BiNiHf [F-43m] (+1.5% biaxial strain in the (110) plane) was studied in DFT (r2SCAN), where its electronic density of states near the Fermi level (within about 0.2 eV) equals 0.576 states/eV per atom, its average v$_F$ equals 4.950 10⁵ m/s, its E$_{strain}$ equals 4.330 meV atom⁻¹ and its avg. in-plane stress (+ = tension) equals 2.231 GPa. PbCdAgNaO$_4$ [I-4] was studied in DFT (r2SCAN), where its electronic density of states near the Fermi level (within about 0.2 eV) equals 0.267 states/eV per atom.